{"formula": "Pca2_1 ZrO2 (001) slab in vacuum (6 cation layers)", "case": "polar axis c, with 2 × (OH⁻ added on the positive face and H⁺ added on the negative face) per 27 Å² cell, faces named by its polarization as cut", "xc": "PBEsol on r2SCAN+rVV10 geometries", "remark": "not checked against measurements; the film left that phase as it relaxed, and what it became depends on the search; rough, as the bare film leaves this phase", "energy change from the bare film (per pair of charges put on the faces, taking up H2O, negative if favorable) [eV]": -1.937}
{"formula": "antipolar o-Hf0.5Zr0.5O2 (001) film (Pbca, freestanding, 6 cation layers thick)", "case": "indexed with a = 10.0 Å, b = 5.2 Å, c = 5.1 Å, alternating Hf/Zr layers, coverage of 2 H2O per 53 Å² surface cell on each side", "xc": "r2SCAN+rVV10", "remark": "this method missed its lab check; the bare film is only metastable", "energy change from the bare film (per H2O taken up, negative if favorable) [eV]": -2.458}
{"formula": "isolated slab with 6 metal-atom layers built from bulk P42/nmc HfO2 in the (001) orientation", "case": "(a, b, c) = (3.6, 3.6, 5.2) Å for indexing, 2:1 F-for-O exchange on both faces, 2 O replaced per face per 25 Å² cell", "xc": "LDA on r2SCAN+rVV10 geometries", "remark": "not checked against measurements; the bare film is only metastable; it may have no barrier to the lower form; only metastable", "energy change from the bare film (per O replaced by 2 F, taking up HF and giving off H2O, negative if favorable) [eV]": -2.177}